formula & space group & case & theory & defect formation energy [eV] \\
\hline
BaB2S3O13 & Pnma & neutral B vacancy, B-rich & r2SCAN meta-GGA & 9.62 \\
orthorhombic Ti3Sn2O10 & Cmm2 & neutral tin vacancy, Wyck. 2b, frac. coords. 0 0.5 0.49, Sn-rich environment & r2SCAN meta-GGA & 9.49 \\
delafossite AgRhO2 & R-3m & neutral silver vacancy, Ag-rich conditions & r2SCAN meta-GGA & 0.87 \\
Ag2CdSiSeS3 & Cm & neutral Se vacancy, Se-rich & r2SCAN meta-GGA & 2.28 \\
cubic ordered ZnTe0.75Se0.25 & P-43m & neutral selenium vacancy, Se-rich conditions & r2SCAN+rVV10 & 3.91 \\
orthorhombic LaY7O12 & I212121 & neutral oxygen vacancy, 8d site (0.15, 0.37, 0.1), O-rich conditions & r2SCAN meta-GGA & 6.93 \\
chalcopyrite MgSnP2 & - & neutral magnesium vacancy, Mg-rich conditions & r2SCAN meta-GGA & 4.60 \\
CdZnSi2As4 & I-4 & neutral Zn vacancy, Zn-rich & r2SCAN meta-GGA & 2.51 \\
pyrite-type NiS2 & Pa-3 & neutral nickel vacancy, Ni-rich conditions & r2SCAN meta-GGA & 2.17 \\
Bi2W2O9 & Pbcn & neutral W vacancy, W-rich & r2SCAN meta-GGA & 13.29 \\
tetragonal AgZn2GaSe4 & I-42m & neutral zinc vacancy, Zn-rich conditions & r2SCAN meta-GGA & 3.13 \\
orthorhombic V2O5 & Pnma & neutral vanadium vacancy, V-rich growth conditions, 4c site at fractional coordinates (0.07, 0.25, 0.11) & r2SCAN+rVV10 & 11.25 \\
α-AgGaO2 & R-3m & neutral gallium vacancy, Ga-rich conditions & r2SCAN meta-GGA & 8.34 \\
rhombohedral HfS2 & R-3m & neutral hafnium vacancy, Hf-rich conditions & r2SCAN+rVV10 & 8.31 \\
cubic ordered In0.125Ga0.875Sb & F-43m & neutral gallium vacancy, at (0.0, 0.25, 0.25), Wyckoff 24g, in the Ga-rich regime & r2SCAN+rVV10 & 1.97 \\
orthorhombic Ni(NO3)3 & Ima2 & neutral nitrogen vacancy, Wyck. 4b, frac. coords. 0.25 0.0 0.0, N-rich environment & r2SCAN+U & 1.80 \\